- indium zinc oxide (amorphous, 1 In per 5 Zn), O atom (bonded to 1 In and 3 Zn; 3.50 Å from the defect) at an O vacancy (charge 0; the missing O was bonded to 1 In and 3 Zn; nearest metals Zn at 1.6 Å, Zn at 1.7 Å, In at 2.2 Å, Zn at 2.6 Å and Zn at 3.1 Å): LAK on r2SCAN geometries (remark: such values missed their lab check; a learned potential made the glass; the sign means little, as η is near 1) C_Q(¹⁷O) -3.85 MHz
- the reaction N2* → 2 N* on Ni/Si-terminated NiSi(010) (axes b < a < c): RPBE//rev-vdW-DF2 (remark: not checked against measurements) reaction energy for separately adsorbed reactants and products -1.23 eV
- CO2/W(110): rev-vdW-DF2 (remark: this method missed its lab check on binding energies) harmonic free energy of adsorption at 10 Pa and 200 °C -0.45 eV, harmonic free energy of adsorption at 10 Pa and 300 °C -0.19 eV, harmonic free energy of adsorption at 10 Pa and 400 °C 0.06 eV
- outward diffusion of H at the Al-terminated Al3Ta(110) surface, the most weakly bound atom of an adsorbed layer of 10.0 H atoms/nm² (7 per cell), with the others left on the surface, from its most stable site 2.15 to 5 Å deep to that up to 2.15 Å deep, no tunneling: BEEF-vdW + harmonic transition-state theory on rescaled rev-vdW-DF2 geometries and vibrations (remark: not checked against measurements; a lower route may have been missed) log₁₀(k/s⁻¹) at 200 °C 3.2, log₁₀(k/s⁻¹) at 300 °C 5.0, log₁₀(k/s⁻¹) at 400 °C 6.2
- Mg substituting for one Pt atom at a depth of 2.3 Å in Pt(111): rev-vdW-DF2 (remark: this method missed its lab check on pure metals) substitution energy E_sub (Mg on the Pt site, elemental solid reference states) -2.73 eV, ΔE_seg (this site minus the equivalent site at 4.6 Å depth) -0.24 eV
- Ti [P63/mmc], randomly located hydrogen interstitial defects (H_i), 3.1 defects per 100 lattice sites, static lattice, directionally averaged: LDA + Kubo-Greenwood on PBEsol geometries (remark: not checked against measurements; the extrapolation to zero broadening is over 20% unsure; unreliable and perhaps mostly an artifact, as the method gives even the perfect crystal a sizable resistivity) residual electrical resistivity 19.7 μΩ·cm, residual electrical resistivity normalized by defect concentration 6.3 μΩ cm per % of sites
- pristine α-Al2O3(0001), surface Al atom (bonded to 3 O, and to F of the adsorbate; 0.7 Å above the adsorbate-free surface's top heavy atom) beside reacted CF2 (split into CF (on Al and O) and F (on Al)), at a coverage of 0.73/nm²: r2SCAN+rVV10 (remark: other products may be lower) minimum Al–O bond length 1.72 Å, maximum bond distance r_max(Al–O) 2.01 Å, surface–adsorbate Al–F bond length 1.65 Å
- gallium zinc oxide (amorphous, 5 Ga per 1 Zn), O atom (bonded to 2 Ga and 1 Zn at 1.79 to 2.13 Å), quenched sample no. 2, free of defects: HSE06 on r2SCAN geometries (remark: such values missed their lab check; a learned potential made the glass) C_Q(¹⁷O) -5.23 MHz
- H atom loss from gaseous GeHBr2 to form GeBr2: ωB97M-V//ωB97X-D3(BJ) (remark: not checked against measurements) bond strength (BDE, 0 K) 1.32 eV
- gas-phase ion-pair dissociation e⁻ + CFClI2 → CFI2⁺ + Cl⁻ + e⁻: PBE0-D3(BJ)//ωB97X-D3(BJ) (remark: not checked against measurements) thermodynamic threshold energy at 0 K 7.21 eV
- zinc-blende BP [F-43m], Y on B's site, neutral, Y relaxed off the site, 1e20 defects/cm³: PBEsol (partly with r2SCAN force constants) + T-matrix and Boltzmann transport (remark: the same calculation in r2SCAN missed its lab check; from a small supercell, whose images affect the defect strongly) ⟨τ_ph-def⁻¹⟩ at 1.5 THz (IFC perturbation only) 0.32 ns⁻¹, ⟨τ_ph-def⁻¹⟩ at 2 THz (IFC perturbation only) 1.3 ns⁻¹, ⟨τ_ph-def⁻¹⟩ at 3 THz (IFC perturbation only) 280 ns⁻¹, ⟨τ_ph-def⁻¹⟩ at 4 THz (IFC perturbation only) 23 ns⁻¹, ⟨τ_ph-def⁻¹⟩ at 6 THz (IFC perturbation only) 150 ns⁻¹, ⟨τ_ph-def⁻¹⟩ at 8 THz (IFC perturbation only) 130 ns⁻¹
- gas-phase ion-pair dissociation e⁻ + TaF3Cl2 → TaF2Cl2⁺ + F⁻ + e⁻: ωB97M-V//ωB97X-D3(BJ) (remark: not checked against measurements) thermodynamic threshold energy at 0 K 9.77 eV
- gas-phase dissociative ionization e⁻ + Rh(NMe2)3 → Rh(NMe2)2⁺ + NMe2 + 2 e⁻: ωB97M-V//ωB97X-D3(BJ) (remark: not checked against measurements; the double hybrid and the other functionals disagree; a ground state's spin is unsure; spin-contaminated) thermodynamic threshold energy at 0 K 9.03 eV
- zinc–oxygen bond breaking in Zn(OH)(H2O)2–OGa(OH)2(H2O) on reaction with HCl in water (cluster model of an oxide of indium, gallium, zinc or tin, for example IGZO or ITO), 3 additional explicit water molecules, 1 M preassociated etchant, incoming ligand binds to the metal first: LC-ωPBE-D3(BJ)/SMD//B3LYP-D4 (remark: this method missed its lab check; the change with temperature is unreliable; the metal has fewer neighbors than in many solids, so may react far more easily than its film; the metal may hold too few waters; ωB97M-V's barriers on metals are below measured ones; forms with a further bridge, which can be much lower, were left out) lg(k/s⁻¹) per bond from Eyring theory at 80 °C and c(preassociated etchant) = 1 mol/L 8.7
- SiH2Cl2 on a free-standing graphene monolayer, undissociated, 0.77 molecules/nm²: rev-vdW-DF2//r2SCAN+rVV10 (remark: not checked against measurements) adsorption energy, negative when adsorption is favourable -0.32 eV
- CaPd2P2 [I4/mmm]: PBEsol + Boltzmann transport (remark: the same calculation in r2SCAN missed its lab check) ρ_a(673 K), phonon-limited 63.5 μΩ·cm, electrical resistivity due to phonon scattering at 673 K, current along c 25.6 μΩ·cm, ρ_ph,avg at 673 K (average over directions) 42.5 μΩ·cm
- the reaction CH3OH* → CH3* + OH* on Si-terminated tetragonal WSi2(112): harmonic transition-state theory on optB88-vdW//rev-vdW-DF2 (remark: the same calculation in rev-vdW-DF2 missed its lab check on barriers; a structure isn't fully relaxed) log10 of the rate constant of the forward reaction in s⁻¹ at 200 °C 6.9, log10 of the rate constant of the forward reaction in s⁻¹ at 300 °C 8.1, log10 of the rate constant of the forward reaction in s⁻¹ at 400 °C 9.0, log10 of the reverse rate coefficient in s⁻¹ per surface site at 300 °C, for unit coverages of the reacting species -13.2, log10 of the reactive sticking coefficient at 300 °C -2.3
- CH3CCH(ads) → CH3CC(ads) + H(ads) on the Ru(10-11) surface: RPBE//rev-vdW-DF2 (remark: not checked against measurements) reaction energy for separately adsorbed reactants and products -0.37 eV
- 2H-AlN, Si_Al-N_i complex, charge-state-specific ground-state geometry: DD-r2SCAN (remark: not checked against measurements) lowest principal elastic dipole moment at charge +1 and E_F = E_v (positive sign: defect expands the lattice) 1.5 eV, P_2 (principal elastic dipole components ordered P_1 ≤ P_2 ≤ P_3, positive = expansive), q = +1, E_F = E_VBM 7.6 eV, highest principal component of the elastic dipole tensor, P_max (charge state +1, Fermi level at the valence band maximum, positive for expansion of the host) 20.4 eV
- vacuum-separated Hf0.5Zr0.5O2 (101) slab containing 4 cation planes and constructed from the non-centrosymmetric orthorhombic structure (space group Pca2_1), spontaneous polarization along c, Hf and Zr on alternating atomic planes, 1 × 2 lateral cell, positive face gains and negative face loses 1 O²⁻ per 74 Å²: PBEsol on r2SCAN+rVV10 geometries (remark: not checked against measurements; it may have no barrier to the lower form; only metastable) γ_surf (mean of both faces) 1.68 J/m^2, relative energy ΔE referenced to monoclinic P21/c bulk 1019.3 meV per cation, ΔE per added surface charge pair vs. the bare slab (ΔE < 0 is favorable) -0.252 eV, vacuum level difference between the polar faces (positive minus negative) 0.15 eV
- oxygen vacancy in 3:1:2 amorphous In-Ga-Zn oxide (In:Ga:Zn cation ratio), 168-atom model no. 3, E_F = E_CBM, chemical potential from ½O2: DD-PBE0 (remark: a learned potential made the glass; not checked against measurements) E_form (q = +2, most stable site) 2.52 eV, E_form (q = 0, most stable site) 2.46 eV
- amorphous In-Ga-Zn oxide (In:Ga:Zn = 1:3:2), O atom (neighbours Ga at 1.90 Å (which has 3 O), Ga at 1.92 Å (5 O), Zn at 2.04 Å (4 O); 3.08 Å from the defect) at an O vacancy holding one H (charge 0; as H on metal; the missing O was bonded to 2 Ga and 1 Zn; nearest metals Ga at 1.6 Å, Ga at 1.9 Å, Zn at 2.2 Å, Ga at 3.2 Å and Ga at 3.3 Å): r²SCAN (remark: not checked against measurements; a learned potential made the glass; this form is never the stable one in HSE06) isotropic component of the ¹⁷O hyperfine tensor -49.2 MHz, smallest-magnitude principal value of the ¹⁷O hyperfine tensor -32.5 MHz, oxygen-17 principal hyperfine parameter A of intermediate magnitude -32.8 MHz, ¹⁷O hyperfine tensor eigenvalue of greatest magnitude -82.2 MHz
- H-terminated Si(001)-(2×1), reaction Ge2H6(g) + H* → GeH3* + GeH4(g) (exchange with a surface group; the molecule's Ge atom gives one of its own H atoms to the leaving group, and takes the surface's) at a surface Ge atom next to Ge, lateral cell area of 2.36 nm²: transition-state theory on ωB97M-V//r2SCAN+rVV10 (remark: not checked against measurements) log10 of the number of barrier crossings per second per free site from the gas at 1 Torr, 400 °C -7.0, log10 of the number of barrier crossings per second per free site from the gas at 1 Torr, 600 °C -4.6, log10 of the number of barrier crossings per second per free site from the gas at 1 Torr, 800 °C -3.0, log10 of the number of barrier crossings per second per free site from the gas at 1 Torr, 1000 °C -1.9, lg(k/s⁻¹), adsorbed state → TS, at 400 °C 0.6, lg(k/s⁻¹), adsorbed state → TS, at 600 °C 3.7
- clean (2 × 1) Si(001) surface, band of the Si-O stretch of OH bonded to Si (mixed with the bend of OH bonded to Si; the lower in wavenumber of 2 such; one mode per cell) at the reacting site after the step H2O(g) → OH* + H* (at the two atoms of one dimer (bare Si and bare Si)), A_cell = 2.4 nm²: GGA-PBEsol (remark: the product may have lower forms) d_avg of the bonds involved in the stretching mode 1.667 Å